First-principles data

- Mo3VS4Te4 (space group Imm2): r2SCAN+SOC density of states within about 0.4 eV of the Fermi level 0.380 states/eV per atom
- Ti2Rh9Cu (space group P4/mmm), neutral V_{Rh} (site 1 of 4), 48-atom cell: r2SCAN+SOC density of states within about 0.4 eV of the Fermi level 0.908 states/eV per atom
- MgSc2Pt2 (space group P4/mbm), neutral Pt_{i}, 30-atom cell: optPBE-vdW density of states within about 0.4 eV of the Fermi level 0.658 states/eV per atom
- Sr2RhGa (space group R3m), Li_{Ga}, 1 in 7: HSE12s density of states within about 0.4 eV of the Fermi level 0.595 states/eV per atom
- Ag5Cu2Al7 (space group P-6m2), Si_{Al} (site 1 of 4), 3.57% Si: r²SCAN density of states within about 0.4 eV of the Fermi level 0.246 states/eV per atom
- CuCoCr4S8 (space group F-43m), neutral H_{i}, 28-atom cell: r²SCAN density of states within about 0.4 eV of the Fermi level 0.269 states/eV per atom, spin polarisation near the Fermi level 82.27 %, net spin moment of the cell 27 μB, largest spin moment on one atom 2.884 μB
- Nb3Mn5Co3Al (space group P3m1), neutral V_{Nb} (next to 3 Al, 6 Co, 6 Mn and 1 Nb), 36-atom cell: r²SCAN (remark: doubtful) density of states within about 0.4 eV of the Fermi level 0.921 states/eV per atom, spin polarisation near the Fermi level -9.45 %, net spin moment of the cell 8.061 μB, largest spin moment on one atom 2.709 μB
- Ag8P (space group I4/mmm), neutral H_{i}, 27-atom cell: GGA-PBEsol density of states within about 0.4 eV of the Fermi level 0.294 states/eV per atom